B3LYP gives Mg3SeTe2 (space group I-4m2) a computed smallest direct gap of 3.509 eV.
HSE06@PBE gives Mg2Cd2SeTe3 (space group Fmm2) (+1.6% equibiaxial strain in (001)) a computed smallest direct gap of 2.110 eV.
PBE0@PBE gives TaNbO5 (space group Cmmm) a computed smallest direct gap of 3.802 eV.
mBJ gives Zr3Si3N8 (space group R3) a computed smallest direct gap of 3.294 eV.